| Crystal | Space group | System | Method | Remark | Result |
|---|---|---|---|---|---|
| α-cristobalite SiO2(101) slab with 4.9 single Si–OH groups per square nanometer of surface | - | reaction O-AlEt2* + H2 → O-AlHEt* + C2H6 (co-reactant's ligand exchange; following O-H* + AlEt3 → O-AlEt2* + C2H6; the grafted Al is bonded to one O and one OH of the surface), 1.63 nm² supercell | r²SCAN+rVV10 | this method missed its lab check on barriers; includes a rearrangement after desorption | overall barrier height including desorption, max(E_j − E_i) over all states i and later states j 1.56 eV |
| amorphous In-Ga-Zn oxide (In:Ga:Zn = 10:1:1) | - | O atom (bonded to 3 In; 3.19 Å from the defect) at an O vacancy (charge 0; the missing O was bonded to 3 In and 1 Ga; nearest metals Ga at 1.7 Å, In at 1.9 Å, In at 2.4 Å, In at 2.9 Å and In at 3.5 Å) | HSE06 on r²SCAN geometries | such values missed their lab check; a learned potential made the glass | ¹⁷O C_Q 6.27 MHz |
| SiI3CH3* → SiI2CH3* + I* on the Si-terminated Mo5Si3(110) surface | - | - | rev-vdW-DF2 | not checked against measurements | reaction energy with each species adsorbed separately -1.75 eV |
| a-InGaZnO (In:Ga:Zn = 5:1:6) | - | 13 O atoms (those within 4 Å of the defect) at an O vacancy holding one H (charge +1; as H on metal; the missing O was bonded to 3 In and 1 Zn; nearest metals Zn at 2.0 Å, In at 2.3 Å, In at 2.4 Å, In at 2.8 Å and In at 2.8 Å) | r2SCAN | not checked against measurements; a learned potential made the glass; without the cell's charged background, about 0.2 eV higher per unit of positive charge | mean initial-state ΔE_B(O 1s) relative to the same atoms with no defect 0.04 eV |
| polar orthorhombic (Pca21) ZrO2 with La on 6.25% of the cation sites and compensating vacancies on 1.56% of the O sites | - | (001)-oriented film at 0% epitaxial strain, biaxial, one Zr30La2O63 special quasirandom structure, uniform switching in which polar layers become spacers and vice versa | r²SCAN+rVV10 | - | saddle-point volume per cation site 34.59 Å^3; calculated bandgap energy (at the transition state) 4.03 eV |
| a-InGaZnO (In:Ga:Zn = 2:1:3) | - | O atom (bonded to 2 In and 2 Zn; 2.73 Å from the defect) at interstitial H (charge -1; as H on metal; nearest metals Zn at 1.9 Å, In at 1.9 Å, Zn at 2.1 Å, Zn at 2.2 Å and In at 3.4 Å) | r2SCAN | such values missed their lab check; a learned potential made the glass; usually not the lowest form at this charge; includes a lasting rearrangement of the glass | ¹⁷O C_Q -2.81 MHz; η (EFG) 0.89 |
| amorphous In-Ga-Zn oxide (In:Ga:Zn = 3:2:1) | - | O atom (bonded to 2 In, 1 Ga and 1 Zn; 3.35 Å from the defect) at an O vacancy holding one H (charge -1; as H on metal; the missing O was bonded to 2 In, 1 Ga and 1 Zn; nearest metals Ga at 1.9 Å, Zn at 2.1 Å, In at 2.2 Å, In at 2.4 Å and In at 3.6 Å) | r2SCAN | such values missed their lab check; a learned potential made the glass; it may ionize in a larger cell; metals trap two of the electrons, and in HSE06 such forms are almost never as stable as charge +1 | ¹⁷O C_Q 1.57 MHz; η (EFG) 0.70 |
| Si(100)-(2×1), with one F on each dimer atom | - | etch step (*O)2(*SiF)SiF + F(g) → (*O)2SiF2 + *SiF• (F• breaking the Si-Si dimer bond; O inserted in two of its back bonds), 1.18 nm² cell | RPBE//r²SCAN+rVV10 | not checked against measurements | reaction energy relative to the separated reactants -3.96 eV |
| a-InGaZnO (In:Ga:Zn = 4:1:1) | - | In atom (neighbours O at 2.12, 2.13, 2.15, 2.16 and 2.19 Å; H at 1.94 Å; nearest metal In at 2.98 Å; 1.94 Å from the defect) at an O vacancy holding one H (charge +1; as H on metal; the missing O was bonded to 4 In; nearest metals In at 2.1 Å, In at 2.3 Å, In at 2.5 Å, In at 2.6 Å and Ga at 3.3 Å) | r2SCAN | such values missed their lab check, which had only other elements; a learned potential made the glass | ¹¹⁵In quadrupole coupling C_Q (eQV_zz/h) -107 MHz; η (EFG) 0.78 |
| C2H4 on Al/Rh-terminated RhAl(110) with 5.9 preadsorbed AlCl per nm² | - | surface cell area 1.01 nm² | optB88-vdW//rev-vdW-DF2 | the same calculation in rev-vdW-DF2 missed its lab check on clean surfaces | adsorption energy (negative values indicate binding) -0.56 eV; change in adsorbate binding energy from the clean surface (positive = weakened, negative = strengthened) 0.47 eV |
| 4H-SiC | - | F-Ga pair (FC–GaSi), 4H polytype, charge +1, spin 1/2, on the hexagonal site of Si and the quasi-cubic site of C, about C1 symmetry, nucleus: Si with 4 C at 1.87 to 1.90 Å, 2.92 Å from the atom with the most spin | HSE06 | this charge is never the stable one | net spin within the atom's Voronoi cell 0.023 electrons; local s-channel spin population (PAW-sphere projection) 0.004 electrons; net p-electron spin within the atom's projector augmented-wave sphere 0.004 electrons; d-orbital spin population in the atom's PAW sphere 0.004 electrons |
| AlGa7As8 | F-43m | La on the Ga site (LaGa), ordered alloy, Wyckoff position 4a, coordinated by 4 As at an average distance of 2.46 Å | HSE06 | this charge state isn't settled | shortest La–As bond length, q = +1 2.79 Å; displacement of La from the lattice site in charge state +1 1.03 Å |